First-principles data

one added water molecule (whole or as two hydroxyls) in amorphous InGaZnO4 of low density (5.53 g/cm³) (mean over sites beside voids) was studied in HSE06 (relaxed in HSE06) (remark: a learned potential made the glass; not checked against measurements, and a related check on crystals missed), where its E(2 OH) − E(intact molecule) equals -0.41 eV.